Simulation summary

crystal	space group	functional	result
CsTlSe	P4/nmm, tetragonal	LDA	50th-percentile optical transition energy 3.598 eV
Sr2Zn3Ga4Sn	P-4m2	r2SCAN	density of states within about 0.2 eV of the Fermi energy 0.324 states/eV per atom